Simulation summary

crystal  space group  case  theory  remark  result
CrGeSTe  R$\bar{3}$m  -  r2SCAN  doubtful: it relaxed to a cell whose proportions differ from the given one's by over 8%  formation energy per atom -0.28 eV/atom
Ba$_{2}$Ag$_{2}$Al  Immm  cell parameters taken from Sr$_{2}$Ag$_{2}$Al  HSE12s  -  calculated band-gap energy 0.00 eV
InGa$_{4}$P$_{5}$  I$\bar{4}$m2  -  evGW@r²SCAN  -  calculated band-gap energy 2.11 eV
In$_{3}$Al$_{3}$N$_{2}$As$_{4}$  P3m1  -  PBEsol  -  elastic Debye temperature θ$_{D}$ 320.8 K